| compound | space group | case | method | near-Fermi-level density of states (DOS, window half-width ≈ 0.4 eV) [states/eV per atom] |
|---|---|---|---|---|
| V₄AuC₃ | P6₃/mmc | Ni dopant on an Au site, 12.5% Ni-doped | hybrid DFT (HSE06) | 0.391 |